At the r²SCAN with HSE06 band edges level, Ti_i in Ga4TiO8 [C2/m] (at the allowed chemical potentials that minimize its formation energy) (remark: further charges may be stable) shows a formation energy in the +4 charge state with the Fermi level at the valence band maximum of -10.17 eV and a formation energy in the +2 charge state with the Fermi level at the valence band maximum of -4.54 eV.
According to r²SCAN with HSE06 band edges, Si_B in Ba2Mg(BO3)2 [R-3m] (at the allowed chemical potentials that minimize its formation energy) has a formation energy in the +1 charge state with the Fermi level at the valence band maximum of -1.05 eV.
At the r²SCAN with HSE06 band edges level, Sr_i in BaSr2O3 [Immm] (at the allowed chemical potentials that minimize its formation energy) (remark: further charges may be stable) shows a formation energy in the +2 charge state with the Fermi level at the valence band maximum of -1.15 eV.
At the r²SCAN with HSE06 band edges level, Mn on Ga's site in GaAlN2 [I-42d] (in the growth that favours it most) shows a formation energy in the +2 charge state with the Fermi level at the valence band maximum of -1.19 eV, a formation energy in the +1 charge state with the Fermi level at the valence band maximum of -0.14 eV and a formation energy in the 0 charge state with the Fermi level at the valence band maximum of 1.44 eV.
At the r²SCAN with HSE06 band edges level, Mg_Tm in double perovskite Ba2TmNbO6 (at the allowed chemical potentials that minimize its formation energy) (remark: further charges may be stable) shows a formation energy in the +1 charge state with the Fermi level at the valence band maximum of 0.43 eV, a formation energy in the 0 charge state with the Fermi level at the valence band maximum of 1.13 eV and a formation energy in the -1 charge state with the Fermi level at the valence band maximum of 1.93 eV.
At the r²SCAN with HSE06 band edges level, Sb_Sn in inverse spinel zinc orthostannate [P4122] (at the allowed chemical potentials that minimize its formation energy) (remark: further charges may be stable) shows a formation energy in the 0 charge state with the Fermi level at the valence band maximum of 0.47 eV.
According to r²SCAN with HSE06 band edges, W on V's site in Ba3V2O8 [R-3m] (in the growth that favours it most) (remark: further charges may be stable) has a formation energy in the 0 charge state with the Fermi level at the valence band maximum of 0.67 eV.
According to r²SCAN with HSE06 band edges, W_i in cubic scandium oxide [Ia-3] (at the allowed chemical potentials that minimize its formation energy) (remark: further charges may be stable) has a formation energy in the 0 charge state with the Fermi level at the valence band maximum of 6.50 eV.